| Crystal | Space group | Theory | Result |
|---|---|---|---|
| tetragonal FeSc3Zn2 | P4/mmm, No. 123 | r2SCAN | log moment slope with log volume 1.42; hydrostatic bulk modulus 77.9 GPa |
| orthorhombic P14SrZn | Pnma, No. 62 | r2SCAN + SOC | valence spin splitting 0.00 meV; valence spin splitting coefficient α 0.00 eV Å; conduction spin splitting 0.00 meV; conduction spin splitting coefficient α 0.00 eV Å |
| orthorhombic I2S2SmY | Pmm2, No. 25 | r2SCAN+rVV10 | formation energy -2.06 eV/atom |
| orthorhombic Ag2F7ScZn | Imm2, No. 44 | HSE06 | calculated band gap 3.97 eV |
| BaScAsH2 | Cmcm | r2SCAN | r2SCAN gap without the coupling 0.15 eV |
| AuGaSe2 | I-42m | r2SCAN+rVV10 | energy above hull 84 meV/atom; cohesive energy 3.43 eV/atom; density 6.82 g/cm³; formation energy with spin-orbit coupling -0.363 eV/atom |
| orthorhombic Cs2CuF4 | Cmce, No. 64 | r2SCAN | volume 19.5 Å³/atom |
| orthorhombic Ga6InSn | Amm2, No. 38 | r2SCAN | permittivity at 633 nm (ε1) -38; permittivity at 633 nm (ε2) 26 |